Co1 Cu8 Ni1 [P2/m] by DFT-r2SCAN -> computed E_gap 0.0 eV
Ca1 Ga1 Pt2 Ti1 [I4̄m2] by OFR2 -> computed E_gap 0.0 eV